DFT results

Calculations on Cu5Zn in P-3m1 with PET-OMat-S (machine-learned potential) yield a formation energy of -0.01 eV per atom.
Calculations on the NTi (001) surface (thickness t = 8.5 Å) with LDA (VWN) (remark: doubtful: it includes the strain energy of another functional's geometry) yield a surface energy of 1.80 J/m².